Calculated properties

| Crystal | Symmetry | Case | Functional | Remark | Result |
|---|---|---|---|---|---|
| bare W(110) | - | reaction HfI4 → HfI3* + I* at a full inhibitor layer of butanal (bound by butanal → C4H7O* + ½ H2; 4.0 per nm²), 1.48 nm² cell | r2SCAN+rVV10 | not checked against measurements; from a constrained structure, not a true saddle; the inhibitors move aside, over an unknown barrier | transition-state energy (relative to the separated reactants) 1.21 eV; activation barrier (from the adsorbed state) 1.61 eV; shift of the transition-state energy by the inhibitor (inhibited less uninhibited surface, each at its best site) 6.40 eV |
| a-SiO2 slab with 4.1 surface OH per nm² | - | reaction [C4H10O2Si]H* + Hf(NMe2)4 → [C4H10O2Si]Hf(NMe2)3* + HNMe2 (Hf(NMe2)4 = tetrakis(dimethylamido)hafnium) at a full inhibitor layer of butyltrihydroxysilane (bound by Si(nBu)(OH)3 + H* → SiC4H11O2* + H2O; 2.8 per nm²), 1.45 nm² cell, gas at 10 Pa | transition-state theory on r2SCAN+rVV10 | not checked against measurements; an upper limit; one patch of a glass that a learned potential made; the slab has a lower form; with estimated vibrations | Arrhenius activation energy of desorption of the gaseous product (250 °C) 0.61 eV; log10 of the prefactor of desorption of the gaseous product in s⁻¹ (250 °C) 16.8; log10 of the rate constant of desorption of the gaseous product in s⁻¹ (250 °C) 11.0; log10 of the reaction probability per collision (250 °C) 0.0 |
| AgLi2Sn | F-43m, #216 | - | r2SCAN | not checked against measurements | electron-phonon coupling constant λ 0.359; transport electron-phonon coupling constant λ_tr 0.350; logarithmic average phonon energy ω_log 13.3 meV |
| gallium nitride | - | K dopant on a Ga site (K_Ga), net spin 1 μB at charge -1 and 0 μB at charge -2 | r2SCAN | from an extrapolated curve; such barriers missed their lab check, and real ones can be far lower | classical capture barrier from the configuration-coordinate curves (hole capture at charge -2) 0.87 eV |
| amorphous In-Ga-Zn-O (In:Ga:Zn = 5:1:3) | - | In atom (bonded to 5 O at 2.07 to 2.20 Å), defect-free, quenched sample 3 | r2SCAN with semicore states | such values missed their lab check, which had only other elements; a learned potential made the glass | quadrupole coupling C_Q of ¹¹⁵In -238 MHz |
| gas-phase dissociative ionization e⁻ + SiMe2(iBu) → SiMe(iBu)⁺ + CH3 + 2 e⁻ | - | - | CCSD(T)//ωB97X-D3(BJ) | not checked against measurements | thermochemical threshold energy at 0 K 10.16 eV |
| [Ni(C2H7NO)2(H2O)2]2+ (solvent: water) | - | octahedral, triplet, ligand bound by 2 alcohol OH and 2 amine N, protonated at coordinated alcohol O ×2; ligand, in any protonation state: ethanolamine | B3LYP-D4/C-PCM with no outer waters | - | shortest bond length from Ni to the ligand's amine N 2.076 Å; longest bond length from Ni to the ligand's amine N 2.083 Å; shortest bond length from Ni to the ligand's alcohol OH 2.120 Å; longest bond length from Ni to the ligand's alcohol OH 2.127 Å; shortest bond length from Ni to water 2.114 Å; longest bond length from Ni to water 2.127 Å |
| alpha-silicon nitride | P31c, #159 | Na dopant on a Si site (Na_Si), on the 6c site with 4 N neighbours at a mean 1.74 Å | DD-RSH-CAM | this charge state isn't settled | distance from the Na atom to its nearest neighbour, N (charge -3) 2.04 Å; displacement of the Na atom from the lattice site (charge -3) 0.14 Å |
| amorphous In-Ga-Zn-O (In:Ga:Zn = 1:3:6) | - | O atom (bonded to 1 Ga and 3 Zn; to 1 Ga and 2 Zn without the defect; 3.78 Å from the defect) at an O vacancy holding one H (charge -1; as H on metal; the missing O was bonded to 2 Ga and 1 Zn; nearest metals Ga at 1.8 Å, Zn at 2.0 Å, Ga at 2.4 Å, Zn at 2.5 Å and Zn at 3.1 Å) | r2SCAN | not checked against measurements; a learned potential made the glass; it may ionize in a larger cell; metals trap two of the electrons, and in HSE06 such forms are almost never as stable as charge +1; without the cell's charged background, about 0.2 eV higher per unit of positive charge; with the core hole its sign may differ | initial-state O 1s binding-energy shift (relative to its element's mean in the defect-free film) -0.05 eV; initial-state O 1s binding-energy shift (relative to the same atom without the defect) 0.07 eV |
| SiO(ads) → O(ads) + Si(ads) on Ru(0001) with 15.7 Si atoms per nm² preadsorbed | - | 1.02 nm² cell | harmonic transition-state theory on RPBE//rev-vdW-DF2 | the layer is metastable; a lower path, on which other bonds change too, may exist; no saddle was found on the path | log10 of the forward rate constant in s⁻¹ (200 °C) 4.8; log10 of the forward rate constant in s⁻¹ (300 °C) 6.4; log10 of the forward rate constant in s⁻¹ (400 °C) 7.6; log10 of the backward rate constant in s⁻¹ (300 °C, per site at unit coverages) 8.6; log10 of the reaction probability per collision from the gas (300 °C) 0.0 |
| gas-phase dissociative ionization e⁻ + SnMe2Br → SnMeBr + CH3⁺ + 2 e⁻ | - | - | CCSD(T)//ωB97X-D3(BJ) | not checked against measurements | thermochemical threshold energy at 0 K 11.14 eV |
| clean C54-TiSi2(001) | - | reaction RuCpEt(CO)2 → C9H9O2Ru* + H* (by C-H scission; RuCpEt(CO)2 = dicarbonyl(cyclopentadienyl)(ethyl)ruthenium), 1.57 nm² cell | optB88-vdW//r2SCAN+rVV10 | r2SCAN+rVV10 missed its lab check on barriers; includes a rearrangement of the surface; the adsorbed molecule has a nearly broken bond; the slab has a lower form | activation barrier (from the adsorbed state) 0.75 eV |
| amorphous In-Ga-Zn-O (In:Ga:Zn = 2:1:3) | - | O atom (bonded to 2 In and 2 Zn; 3.20 Å from the defect) at an O vacancy holding one H (charge -1; as H on metal; the missing O was bonded to 1 In, 2 Ga and 1 Zn; nearest metals Ga at 1.3 Å, In at 1.7 Å, Zn at 2.7 Å, Ga at 3.1 Å and Zn at 3.3 Å) | r2SCAN | such values missed their lab check; a learned potential made the glass; metals trap two of the electrons, and in HSE06 such forms are almost never as stable as charge +1 | quadrupole coupling C_Q of ¹⁷O 2.96 MHz; field-gradient asymmetry η 0.59 |
| shorted FeCAP made of (001)-oriented Pca21 Hf0.5Zr0.5O2 and W(110) electrodes | - | 8 cation planes thick, ordered alloy, bcc W strained to fit the film, abrupt single-domain model, polarization counted from cubic fluorite, with 1/6 O removed for each outermost cation at its top interface, polarized toward the top interface | r2SCAN+rVV10 | not checked against measurements | out-of-plane zero-field polarization of the structure in the film's middle (counted from cubic fluorite) 57.5 μC/cm²; electric displacement field in the film's middle 57.9 μC/cm²; out-of-plane strain in the film's middle (relative to the bulk at the same in-plane lattice) -0.2 %; mean out-of-plane polar cation-anion offset in the bulk 0.29 Å |
| CNH2 adsorbed on Sc/Si-terminated ScSi(010) (axes c < a < b) | - | - | rev-vdW-DF2 | this method missed its lab check; the program warned about an electronic state | formation energy (against CH4(g), NH3(g) and H2(g)) 1.71 eV |
| the gas-phase dissociation WO2H → W(O)H + O | - | - | CCSD(T)//ωB97X-D3(BJ) | not checked against measurements; some of this molecule's thresholds have a large triples correction | bond dissociation energy at 0 K 7.38 eV |
| [As(C2O4)(OH)(H2O)] species in an aqueous medium | - | seesaw, singlet, ligand bound by 2 carboxyl O; ligand, in any protonation state: oxalate | B3LYP-D4/C-PCM with 12 explicit outer waters | - | mean bond length from As to the ligand's carboxyl O 1.960 Å; mean bond length from As to hydroxide 1.784 Å; mean bond length from As to water 2.296 Å; number of hydrogen bonds donated to the outer waters 3; number of hydrogen bonds accepted from the outer waters 4 |
| 4H-silicon carbide | - | H in an interstitial position complexed with an As dopant on a Si site (H_i–As_Si), in its lowest form at each charge | HSE06 | the pair may not be bound; its two charges lie on unlike sites or axes; not checked against measurements | transition level above the valence band top at a hydrostatic volume change of -1.5% (+2/0) 1.374 eV; transition level above the valence band top at a hydrostatic volume change of +1.5% (+2/0) 1.368 eV; transition level above the valence band top at -2% biaxial strain in the (001) plane (+2/0) 1.304 eV; transition level above the valence band top at +2% biaxial strain in the (001) plane (+2/0) 1.270 eV; transition level above the valence band top at -1% strain under uniaxial stress along [100] in the most favourable orientation (+2/0) 1.312 eV; transition level above the valence band top at +1% strain under uniaxial stress along [100] in the most favourable orientation (+2/0) 1.348 eV |
| gas-phase dissociation MoCpH(CO)3 → MoCpH(CO)2 + CO | - | - | B2GP-PLYP-D3(BJ)//ωB97X-D3(BJ) | not checked against measurements; a ground state's spin is unsure | bond dissociation energy at 0 K 2.35 eV |
| otherwise Cl-covered Si(001) with a (2×1) reconstruction | - | reaction GeCl2(g) → GeCl2* (addition to dangling bonds; the Ge atom bridges the two sites) at the two atoms of one dimer (bare Ge and bare Ge), 2.36 nm² cell | r2SCAN+rVV10 | one of the step's bonds has already formed | zero-point correction to the adsorption energy before reaction 0.03 eV |
| monoclinic gallium(III) oxide | - | O self-interstitial complexed with a Ti dopant on a Ga site (O_i–Ti_Ga), charge +1, at a 6-fold site of Ga and a 3-fold site of O, C1 symmetry, local vibrational mode: the only one, mainly a stretch of O-O | r2SCAN | - | share of the mode's kinetic energy (on an O 1.49 Å from the defect's O) 0.54; share of the mode's kinetic energy (on the defect's O) 0.38 |
| amorphous In-Zn oxide (In:Zn = 1:1) | - | O atom (neighbours Zn at 1.92 Å (which has 4 O), Zn at 1.97 Å (4 O), In at 2.09 Å (5 O), Zn at 2.19 Å (5 O); 2.55 Å from the defect) at interstitial H (charge 0; as H on metal; nearest metals Zn at 1.7 Å, Zn at 1.8 Å, In at 2.4 Å, Zn at 3.2 Å and In at 3.3 Å) | r2SCAN | a learned potential made the glass; the structure isn't a minimum in HSE06; this form is never the stable one in HSE06 | isotropic ¹⁷O hyperfine coupling -22.1 MHz; principal ¹⁷O hyperfine value (smallest in size) 2.9 MHz; principal ¹⁷O hyperfine value (middle in size) 3.4 MHz; principal ¹⁷O hyperfine value (largest in size) -72.6 MHz |
| the gas-phase silylation MoO2(acac)2 + Si2H6 → MoO2(SiH3)(acac) + SiH3OC(CH3)(CHC(CH3)(O)) | - | acac: acetylacetonate | PW6B95-D3(BJ)//ωB97X-D3(BJ) | not checked against measurements; part of the path wasn't followed, so the barrier may be higher | activation enthalpy at 298 K (from separated reactants, singlet path) 157.6 kJ/mol |
| elementary step CH3C(CH2)N* + O* → CH3C(CH)N* + OH* on Mo(111) | - | - | rev-vdW-DF2 | this method missed its lab check | activation barrier from the separately adsorbed reactants 0.87 eV |